Computed values

According to LAK on r²SCAN geometries, the 12 Zn atoms in amorphous 2:3:1 indium-gallium-zinc oxide (melt-quench model no. 4, without defects) (remark: such values missed their lab check; a learned potential made the glass) has an avg. ⁶⁷Zn QCC magnitude (C_Q, all sites) of 21.5 MHz, a mean absolute ⁶⁷Zn quadrupolar coupling constant C_Q over the 9 sites coordinated by 4 O atoms of 22.0 MHz and a mean absolute ⁶⁷Zn quadrupolar coupling constant C_Q over the 3 sites coordinated by 5 O atoms of 19.9 MHz.